First-principles data

Calculations on C18H16FNO (P21) with r2SCAN+rVV10 yield a hole mass (along b) of 11 m_e and a hole mass (along a) of 19 m_e. Calculations on La5Pb3As (P63/mcm) with r2SCAN meta-GGA yield a calculated band gap of 0.0 eV. Calculations on Li2SrBe4O6 (P4/ncc) with r2SCAN meta-GGA yield a mean Bader charge (Li) of 0.89 e, a mean Bader charge (Sr) of 1.61 e, a mean Bader charge (Be) of 1.75 e and a mean Bader charge (O) of -1.73 e. With r2SCAN meta-GGA, we obtain for Al1 Au2 In1 La1 (P4/nmm) a width of hyperbolic range of 0.00 eV and a mean interband ε2 from 800 to 2500 nm of 26.